DFT results

Q: What does r²SCAN give for Pd5Au6Zn in Cmmm, orthorhombic?
A: The mean interband ε2 from 800 to 2500 nm is 26.

Q: What does r²SCAN give for LaSc2Ir2 in I4/mmm, tetragonal?
A: The mean interband ε2 from 800 to 2500 nm is 33.

Task: estimate the r²SCAN result for LaMgAg2In2 in P-3m1, trigonal.
Answer: mean interband ε2 from 800 to 2500 nm 31

Task: estimate the r²SCAN result for ScMg2HfPd4 in R-3m, rhombohedral.
Answer: mean interband ε2 from 800 to 2500 nm 20

Task: estimate the r²SCAN result for Zr2Co2Ir2ZnIn in P-4m2.
Answer: mean interband ε2 from 800 to 2500 nm 25

Q: What does r²SCAN give for Ta2NbP in Cmcm, orthorhombic?
A: The mean interband ε2 from 800 to 2500 nm is 47.

Task: estimate the r²SCAN+rVV10 result for Sr2Y4Sb3N2 in I4/mmm.
Answer: mean interband ε2 from 800 to 2500 nm 5.2

Task: estimate the r²SCAN result for YPd9Bi2 in P4/mmm, tetragonal.
Answer: mean interband ε2 from 800 to 2500 nm 41